DFT results

When a (001)-oriented IrPdSr<sub>4</sub> surface (#15) (6.4 Å film) is calculated with r2SCAN meta-GGA, the work function is 2.5 eV.
When InLa<sub>2</sub>LiMg<sub>3</sub>Pt (#8) is calculated with DFT (PBEsol) (remark: doubtful: the cell and its end members may not have kept one structure), the E<sub>mix</sub> (ref. Mg<sub>4</sub>La<sub>2</sub>PtLi and In<sub>4</sub>La<sub>2</sub>PtLi, both Amm2) is -11.96 meV per atom.
When potassium on the calcium site in orthorhombic calcium metagermanate perovskite (25% K) is calculated with RS-DDH (remark: doubtful: the moment doesn't fit the electron count, so bands are partly filled on this k-mesh), the calculated width of the largest electronic gap close to E<sub>F</sub> is 2.531 eV, the calculated ε(lowest unoccupied) − ε(highest occupied) is 0.000 eV, the net spin magnetic moment per cell is 0.500 μ_B and the maximum site-projected spin moment is 0.062 μ_B.
We ran DFT (PBEsol) on a neutral missing titanium atom (site 4 of 4) in In<sub>2</sub>Ti<sub>9</sub>Zn (#123) (24-atom cell, from the pure elements) and found that its defect formation energy is 2.1 eV.
When a (110)-oriented CaIr<sub>2</sub>Sn<sub>2</sub> surface (#129) (8.7 Å film) is calculated with SCAN+rVV10, the calculated band gap is 0.0 eV.
We ran DFT (PBEsol) on Ca<sub>4</sub>GeTe<sub>5</sub> (#139) and found that its index of refraction at 193 nm is 1.507 and its optical extinction coefficient at a wavelength of 193 nm is 2.031.
When a neutral missing molybdenum atom in Mo<sub>6</sub>Se<sub>8</sub>Y (#148) (30-atom cell, from the pure elements) is calculated with DFT (PBEsol), the defect formation energy is 2.4 eV.
We ran PBEsol+DMFT on manganese on the titanium site (site 2 of 2) in Co<sub>2</sub>GaIr<sub>2</sub>Ti<sub>2</sub>Zn (#115) (1 in 8) and found that its largest local d moment surviving at long times in the paramagnet is 3.410 μ_B and its max. d-shell μ<sub>inst</sub> is 3.597 μ_B.
When a (100)-oriented Ag<sub>2</sub>GeSSe<sub>2</sub> surface (#36) (18.2 Å film) is calculated with DFT (PBEsol), the E<sub>vac</sub> − E<sub>VBM</sub> is 5.3 eV.
When a (110)-oriented C<sub>3</sub>Hf<sub>2</sub>Zr surface (#139) (9.3 Å film) is calculated with r2SCAN+SOC, the density of states N(E) averaged over approximately E<sub>F</sub> ± 0.2 eV is 0.145 states/eV per atom.
We ran r2SCAN meta-GGA on LuY2Co9 (R-3m) and found that its magnetic moment is 1.0 μB per atom.
When Ba<sub>4</sub>Li<sub>6</sub>N<sub>8</sub>NbTa (#5) is calculated with MS0 (remark: doubtful: it includes the strain energy of another functional's geometry), the ΔE<sub>f</sub> is -0.9 eV per atom.